Calculated properties

[r2SCAN+rVV10] Al2GaP3 (Immm): density of states within about 0.2 eV of the Fermi level = 0.395 states/eV per atom
[hybrid DFT (HSE06)] In2Ga2P3Sb (R3m) (remark: doubtful): calculated band gap = 0.29 eV
[SevenNet-0 (machine-learned potential)] Fe2Ni2In (R-3m): lowest optical phonon at the zone centre (negative if imaginary) = 119.0 cm⁻¹
[rVV10] Cl3Sn (C2/m): lowest optical phonon at the zone centre (negative if imaginary) = 30.25 cm⁻¹
[LDA (VWN)] As2SSc3 (Immm), under biaxial strain of -3% in the (100) plane (remark: doubtful: the average over energy may be far from the value at the Fermi level itself, and can even change the other way): density of states within about 0.2 eV of the Fermi level = 0.304 states/eV per atom
[DFT (r2SCAN)] Sr2Zn (I4/mmm): formation energy = -0.13 eV per atom
[SCAN0] NaScBi2O6 (R3), +1.5% biaxial strain in the (0001) plane: calculated smallest direct gap = 2.529 eV
[DFT (r2SCAN)] AgGaSe4Zn2 (I-42m), +2.4% uniaxial strain parallel to [110]: lowest optical phonon at the zone centre (negative if imaginary) = 45.88 cm⁻¹
[PET-OMAD-S (machine-learned potential)] InLa2Si2 (Immm) (remark: without LO-TO splitting): highest zone-center phonon frequency = 374 cm⁻¹
[DFT (r2SCAN)] GaSc3Si2 (Immm): lattice constant a = 3.871 Å, lattice constant b = 4.017 Å, lattice constant c = 14.36 Å, density = 3.879 g/cm³, mean distance to the nearest neighbour = 2.748 Å, mean distance from Ga to its 8 nearest neighbours = 2.763 Å
[DFT (r2SCAN)] AuTiZr2 (P4/mmm) (remark: without LO-TO splitting): highest zone-center phonon frequency = 239 cm⁻¹
[DFT (PBEsol)] Ge2PdSrZn (I-4m2), keeping the SrMgPdGe2 lattice: resistivity times mean free path, ρλ (along c) = 15.26 10⁻¹⁶ Ω m²
[HISS] GaAl3AsP2Sb (Amm2): Vickers hardness (empirical estimate) = 7.243 GPa, longitudinal speed of sound in a polycrystal = 6.217 km/s, transverse speed of sound in a polycrystal = 3.591 km/s, elastic Debye temperature = 418.3 K
[DFT (r2SCAN)] Mg3Mn2HgS6 (P3m1) (remark: not the ground state): calculated band gap = 1.15 eV
[HISS] Co3Si (Pm-3m): lowest optical phonon at the zone centre (negative if imaginary) = 190.6 cm⁻¹
[BEEF-vdW] magnesium phosphide (P-3m1): elastic Debye temperature = 428.9 K